1. HfGe3O8 (P2): r2SCAN mean distance from Ge to its 6 nearest neighbours 1.913 Å, mean distance from Hf to its 6 nearest neighbours 2.065 Å
2. Lu₂SnGeO₇ (Imma): r2SCAN mean distance from Ge to its 6 nearest neighbours 1.904 Å
3. ordered Sr₂Si₀.₅Ge₀.₅O₄ (Cmmm): HSE06 mean distance from Ge to its 6 nearest neighbours 1.915 Å
4. ordered Ac₂Si₀.₅Ge₀.₅I₂ (P2/m): rev-vdW-DF2 mean distance from Ge to its 6 nearest neighbours 3.183 Å, mean distance from Si to its 6 nearest neighbours 3.177 Å
5. Si₂GeO₆ (Cm): r2SCAN mean distance from Ge to its 6 nearest neighbours 1.876 Å, mean distance from Si to its 6 nearest neighbours 1.795 Å
6. Ru₂PdNiSiGe₃ (Cm): r2SCAN mean distance from Ge to its 6 nearest neighbours 2.502 Å, mean distance from Si to its 6 nearest neighbours 2.465 Å
7. ordered Sn₀.₅Ge₀.₅PtO₄ (Immm): r2SCAN mean distance from Ge to its 6 nearest neighbours 1.922 Å
8. Rh5SiGe2 (Pmc21): r2SCAN mean distance from Ge to its 6 nearest neighbours 2.470 Å
9. ZrFe₄SiGe (Cmmm): PBEsol mean distance from Ge to its 6 nearest neighbours 2.362 Å
10. ordered Ru₂PdNiSi₂.₅Ge₁.₅ (Cm): r2SCAN mean distance from Ge to its 6 nearest neighbours 2.483 Å, mean distance from Si to its 6 nearest neighbours 2.457 Å
11. MgPbGeSnSe₄ (Imma): r2SCAN mean distance from Ge to its 6 nearest neighbours 2.935 Å
12. ordered AgSnSi₁.₅Ge₀.₅Te₄ (C2/m): r2SCAN mean distance from Ge to its 6 nearest neighbours 2.911 Å, mean distance from Si to its 6 nearest neighbours 2.905 Å
13. Zr₃Ni₄Si₂Ge₂ (Cm): r2SCAN mean distance from Ge to its 6 nearest neighbours 2.512 Å, mean distance from Si to its 6 nearest neighbours 2.469 Å